Within HSE06, substitutional N on the O site (NO) in m-hafnia (O(3-fold) site, +4 charge state, 1 unpaired spin(s), N relaxed away, forming an interstitial–vacancy-pair-like geometry) is found to have a minimum nitrogen–oxygen separation within the combined coordination environment of N and its starting site of 1.33 Å, a radial force constant for the shortest N–O contact (counting O atoms neighbouring N or its unrelaxed site) of 30.2 eV/Å², a 2nd shortest N–O distance, counting neighbors of N and of its unrelaxed position of 1.35 Å, a longitudinal force constant between N and the 2nd nearest of the O atoms neighboring it or its starting site of 25.3 eV/Å², a minimum nitrogen–hafnium separation within the combined coordination environment of N and its starting site of 2.32 Å and a radial force constant for the shortest N–Hf contact (counting Hf atoms neighbouring N or its unrelaxed site) of 3.8 eV/Å².